Computed values

| Crystal | System | Functional | Remark | Result |
|---|---|---|---|---|
| gaseous IrH(CH2CHCH2)I(CO)3 | - | ωB97X-D3(BJ) | - | magnitude of the dipole moment 3.84 D |
| gaseous La(ptac)3(bipy) | derived from a hypothetical crystal (space group P-1, 2 formula units per primitive cell) with the packing of the Ce analogue | rev-vdW-DF2 | - | dipole moment magnitude 13.93 D; average La-O bond distance 2.461 angstrom; average La-N bond distance 2.721 angstrom |
| gaseous Ir(OH)4F2 | - | ωB97X-D3(BJ) | - | magnitude of the dipole moment 1.26 D |
| gaseous RuH(CH3O)(cod)(CO)2 | cod: 1,5-cyclooctadiene | ωB97X-D3(BJ) | - | magnitude of the dipole moment 4.54 D |
| gaseous Cr(C5Me5)(C6H10)(NO) (C6H10 has SMILES C=C(C)C(=C)C) | derived from the crystal (space group P21/c, 4 formula units per primitive cell) | rev-vdW-DF2 | - | dipole moment magnitude 3.36 D; average Cr-N bond distance 1.661 angstrom; average Cr-C bond distance 2.198 angstrom |
| gaseous GaC7H10N, the monomer of Ga2(C5H4N)2(Me)4 (C5H4N has SMILES [c-]1ccccn1) | from the crystal with space group C2/c, 4 formula units per primitive cell, an ordered model of a disordered crystal | rev-vdW-DF2 | - | dipole moment magnitude 1.95 D |
| gaseous SiHI2OH | - | ωB97X-D3(BJ) | - | magnitude of the dipole moment 0.93 D |
| gaseous Cu(hfac)2(C4H4N2) (C4H4N2 has SMILES c1cncnc1) | from the crystal with space group I41cd, 8 formula units per primitive cell | rev-vdW-DF2 | - | dipole moment magnitude 6.55 D; average Cu-O bond distance 1.958 angstrom; average Cu-N bond distance 2.004 angstrom |
| gaseous Hf(CH2SiH2CH2SiH2(cyclo[CHCHCHCHC(CH3)]))(MeCp)(CH3)2 | - | ωB97X-D3(BJ) | - | magnitude of the dipole moment 1.62 D |
| gaseous NbF4(NEtMe) | name: (ethylmethylamido)tetrafluoroniobium | ωB97M-V without VV10//ωB97X-D3(BJ) | - | permanent electric dipole moment 4.85 D |
| gaseous WO(NH2)2F2 | - | ωB97X-D3(BJ) | - | magnitude of the dipole moment 3.12 D |
| gaseous Ti((CH3)3CNH)(N(CH3)2)3 | - | ωB97X-D3(BJ) | - | magnitude of the dipole moment 0.19 D |
| gaseous Ga(C7H14NOS)3 (C7H14NOS has SMILES CC(C)N(C(=O)[S-])C(C)C) | derived from a hypothetical crystal (space group P-1, 2 formula units per primitive cell) with the packing of the In analogue | rev-vdW-DF2 | - | dipole moment magnitude 2.07 D; lowest vibrational frequency in the harmonic approximation 12 1/cm; average Ga-O bond distance 2.043 angstrom; average Ga-S bond distance 2.425 angstrom |
| gaseous V(SiH3O)(SiH3)Cl3 | - | ωB97X-D3(BJ) | a species has a lower, rearranged form | magnitude of the dipole moment 3.08 D |
| gaseous Rh(cyclo[CH2CHCHCHCHCH])(MeCp) | - | ωB97X-D3(BJ) | - | magnitude of the dipole moment 0.51 D |
| isolated neutral Os–Hg diatomic system | lowest-energy state found, μ > 0 for Hg(δ+) polarity | scalar-relativistic r²SCAN | - | electric dipole moment at an internuclear distance of 1.6 Å -0.20 D; electric dipole moment at an internuclear distance of 1.8 Å -0.65 D; electric dipole moment at an internuclear distance of 2 Å 0.19 D; electric dipole moment at an internuclear distance of 2.2 Å 0.34 D; electric dipole moment at an internuclear distance of 2.4 Å 0.51 D; electric dipole moment at an internuclear distance of 2.6 Å 0.67 D |